Calculated properties

Mg3Cd5Se16 (R-3) / r²SCAN+rVV10 / magnetization M 0.0 μB/atom
Ti3W2ReSi12 (C222) / r²SCAN, with independent particles / imaginary part of the film's refractive index at 365 nm 2.45 / index of refraction of the film at 365 nm 4.02